Simulation summary

Formula  Space group  Case  Method  Result
niobium vanadium selenide (Nb$_3$VSe$_6$)  P6$_3$22  (0001) slab, top layer half a plane of V, then 3 Se  r2SCAN  outward displacement of the outermost V atoms relative to the slab centre -0.20 Å
SnSiO$_3$  P2/c  (010) slab, top layer Sn$_2$O$_2$ (out of Sn$_2$O$_6$), then 4 O (out of Sn$_2$O$_6$) and 2 Si  r2SCAN  outward displacement of the outermost Sn atoms relative to the slab centre 0.05 Å; outward displacement of the outermost O atoms relative to the slab centre -0.22 Å